Computed values

Task: estimate the GGA-PBE result for Ti2PbSrO6 (space group Pmm2, orthorhombic) (at 16 GPa) (remark: doubtful).
Answer: electron band mass 0.62 m₀

Task: estimate the GFN1-xTB (tight binding) result for willemite-II trisilicon tetranitride (space group I-43d, cubic) (+2.4% uniaxial strain along [001], other dimensions held).
Answer: electron band mass 0.77 m₀
As measured, Si3N4 (amorphous) has an electron mass of 0.5 m_e (film, approximate value).